Simulation summary

Li5PO5 (space group C2/m) by MACE-MPA-0 (machine-learned potential) → lowest optical phonon at the zone centre (negative if imaginary) -473.6 cm⁻¹